With PET-OMat-S (machine-learned potential), we obtain for Ga5PAsSb3 [R3m] (+1.5% uniaxial strain along [11-20], other dimensions held) a total energy per atom referenced to zero strain of 1.702 meV/atom and a uniaxial stress (+ tensile, − compressive) of 1.349 GPa.
With DFT-PBEsol, we obtain for cubic RuZnGaAl [F-43m] (remark: doubtful: the cell is unstable against strain in DFT) a C11 of 104.9 GPa, a C12 of 177.9 GPa and a C44 of 65.21 GPa.
Calculations on defect chalcopyrite zinc gallium selenide with DFT-PBEsol yield a Voigt–Reuss–Hill shear modulus of 26.30 GPa, a VRH Young's modulus of 65.50 GPa, a C11 of 63.55 GPa, a C12 of 30.08 GPa, a C13 of 33.05 GPa and a C33 of 67.06 GPa.
With DFT (LDA), we obtain for tetragonal SnSi₂ [I4₁/amd] a formation energy per atom of 0.13 eV atom⁻¹.